Calculated properties

elementary step N₂O* → NO* + N* on Ir(111) precovered with 1.9 cyclopentadienyl groups per nm², A = 1.61 nm²; harmonic transition-state theory on RPBE//rev-vdW-DF2 (remark: the layer rearranges into a lower form than its reference; the layer has a lower arrangement that the search missed; the barrier may be too high, as the path starts above the reactants' lowest state; counts from the reactant's rearranged layer; the top may be too high, as its layer is in a higher form than the reactant's; the reactant is unbound in this method, so this means little); log10 of the forward rate constant in s⁻¹ at 200 °C: 8.8; log10 of the forward rate constant in s⁻¹ at 300 °C: 9.6; log10 of the forward rate constant in s⁻¹ at 400 °C: 10.2
scission of surface-bound CHCHCHCHCHCO into surface-bound CHCHCHCHCH and CO on Rh(100); harmonic transition-state theory on optB88-vdW//rev-vdW-DF2 (remark: the same calculation in rev-vdW-DF2 missed its lab check on barriers); log10 of the forward rate constant in s⁻¹ at 200 °C: 7.0; log10 of the forward rate constant in s⁻¹ at 300 °C: 8.2; log10 of the forward rate constant in s⁻¹ at 400 °C: 9.0; log10 of the reverse rate constant in s⁻¹ at 300 °C, per site at unit coverages: 2.5
the reaction Si2H6* → SiH3SiH2* + H* on Mo(110) precovered with 2.3 acac per nm², 1.75 nm² cell, acac: acetylacetonate; harmonic transition-state theory on rev-vdW-DF2 (remark: this method missed its lab check on clean surfaces' barriers; it may split as it lands; the layer has a lower arrangement that the search missed; further bonds break past the saddle); log10 of the forward rate constant in s⁻¹ at 200 °C: 13.0; log10 of the forward rate constant in s⁻¹ at 300 °C: 13.1; log10 of the forward rate constant in s⁻¹ at 400 °C: 13.1
*RuCl₂(CO)₃ → *RuCl₂(CO)₂ + *CO on Ru(0001) (CO precoverage 7.9 nm⁻²), A = 1.02 nm²; harmonic transition-state theory on RPBE//rev-vdW-DF2 (remark: may be too fast, as any rise to the separated fragments isn't counted; the reactant is unbound in this method, so this means little); log10 of the forward rate constant in s⁻¹ at 200 °C: 4.6; log10 of the forward rate constant in s⁻¹ at 300 °C: 6.0; log10 of the forward rate constant in s⁻¹ at 400 °C: 7.0